Computed values

[DD-PBE0 on HSE06 geometries] gallium monoarsenide, point defect Au_Ga, charge state 0, S = 1, approximately C_3v symmetry (remark: the ground state is unsure; sensitive to the k-mesh): net spin on all the As atoms = 1.43 electrons, net spin on all the Au atoms = 0.30 electrons, net spin on all the Ga atoms = 0.27 electrons
[r2SCAN+rVV10] Al4Sb3As in P-43m, Fe on Al's site, an ordered alloy: distance from the Fe atom to its nearest neighbour, As (charge 0) = 2.45 Å, displacement of the Fe atom from the lattice site (charge 0) = 0.07 Å, distance from the Fe atom to its nearest neighbour, As (charge -1) = 2.44 Å, displacement of the Fe atom from the lattice site (charge -1) = 0.10 Å
[HSE06 ΔSCF on r2SCAN+rVV10 geometries] 2×1-reconstructed Si(100) slab with both atoms of every dimer singly H-terminated, C atom (in C7H9Mn; bonded to 3 C and Mn) of the adsorbed product of the step Si-H* + Mn(EtCp)2 → Si-Mn(EtCp)* + EtCpH, coverage = 0.85/nm2 (remark: not checked against measurements; the free molecule's spin state is unsure; the product may have lower forms): core-level C 1s binding-energy shift (relative to C bonded to 4 H in gaseous CH4) = -1.21 eV
[rev-vdW-DF2] NH2NH adsorbed on the Ru(10-15) surface precovered with 8.9 × 10^14 O atoms/cm², surface cell area 1.35 nm² (remark: the layer rearranges into a higher form than its reference, and a lower one may exist; the search may have missed a lower arrangement of the layer): shortest bond from adsorbate N to surface Ru = 2.11 Å, longest N-H bond length within the adsorbate = 1.05 Å, N-N bond length within the adsorbate = 1.43 Å
[r2SCAN+rVV10] (101)-oriented alpha-cristobalite SiO2 with 4.9 Q3 Si-OH surface sites per nm², band of the O-H stretch of OH bonded to Hf and Si (one mode per cell) at the reacting site after the step O-H* + HfCp(NMe2)3 → O-Hf(NMe2)3* + CpH, cell area 1.6 nm² (remark: such values missed their lab check in r2SCAN+rVV10; the product may have lower forms): harmonic wavenumber = 3711 cm-1, anharmonic wavenumber (Morse estimate) = 3519 cm-1, harmonic wavenumber with D in place of H = 2702 cm-1
[rev-vdW-DF2//r2SCAN+rVV10] clean AlN(10-10), reaction N2H4(g) → NH2* + NH2* (dissociative adsorption; NH2 goes to the Al atom and NH2 to the N atom) at two bonded surface atoms (bare Al and bare N), 1.23 nm² cell (remark: r2SCAN+rVV10 missed its lab check on barriers; a lower path may exist; a spin crossing wasn't calculated; one fragment hasn't reached its own site): activation barrier (from the adsorbed state) = 1.25 eV, transition-state energy (relative to the separated reactants) = -1.30 eV
[G0W0@ωB97X-D3(BJ)//ωB97X-D3(BJ)] gaseous WO2Br, name: bromodioxotungsten (remark: not checked against measurements): binding energy of occupied level 1 (counted from the highest, with levels of like energy grouped) = 9.9 eV, binding energy of occupied level 2 (counted from the highest, with levels of like energy grouped) = 11.7 eV, binding energy of occupied level 3 (counted from the highest, with levels of like energy grouped) = 12.0 eV, binding energy of occupied level 4 (counted from the highest, with levels of like energy grouped) = 12.0 eV, binding energy of occupied level 5 (counted from the highest, with levels of like energy grouped) = 12.4 eV, binding energy of occupied level 6 (counted from the highest, with levels of like energy grouped) = 12.6 eV
[DFT-PBEsol] hydroxylated monoclinic HfO2(-111), with 2.3 terminal OH and 2.3 bridging OH per nm², band of the Si-Cl stretch of Cl bonded to Si (mixed with the skeletal bend at Si bonded to three Cl and two O; one mode per cell) at the reacting site after the step O-H* + SiCl4 → O-SiCl3* + HCl, 1.3 nm² cell (remark: the product may have lower forms): mean length of the stretching bonds = 2.118 Å
[ωB97X-D3(BJ)] gaseous Ti(SiMe3)(OMe)3⁻, doublet, anion of: trimethoxo(trimethylsilyl)titanium: lowest Hirshfeld spin population on one methoxo ligand = 0.01, highest Hirshfeld spin population on one methoxo ligand = 0.05
[optB88-vdW//rev-vdW-DF2] IrCl3 adsorbed on Ir(111) precovered with 7.8 NH per nm², 1.03 nm² cell (remark: the same calculation in rev-vdW-DF2 missed its lab check on clean surfaces; the layer rearranges into a higher form than its reference, and a lower one may exist; an adsorbed state may be short-lived; it may split as it lands; the layer has a lower arrangement that the search missed): change in adsorption energy from the clean surface (positive if weaker) = 0.39 eV
[r2SCAN+rVV10] a shorted capacitor of polar (Pca21) Hf0.5Zr0.5O2 (111) between Ru(0001) electrodes, 6 cation planes thick, ordered alloy, hcp Ru strained to fit the film, abrupt single-domain model, polarization counted from cubic fluorite, with W in place of the metal of the electrode's first plane at its top interface, polarized toward the top interface (remark: the same calculation in HSE06 missed its lab check; the film became distorted at an interface): electron barrier (interface that the polarization points away from) = 1.75 eV, electron barrier (interface that the polarization points toward) = 1.24 eV, hole barrier (interface that the polarization points away from) = 2.83 eV, hole barrier (interface that the polarization points toward) = 3.34 eV
[HSE06 on r2SCAN+rVV10 geometries] unsupported 8-cation-layer (101) slab cleaved from ferroelectric o-ZrO2 (Pca21), polar axis along c, each face with 1 extra O in peroxide form per 37 Å² surface cell (remark: not checked against measurements; it may have no barrier to the lower form; only metastable; the k-mesh can miss a band edge): electron affinity (from the bulk band edge, polarization's positive face) = 0.97 eV, electron affinity (from the bulk band edge, polarization's negative face) = 4.06 eV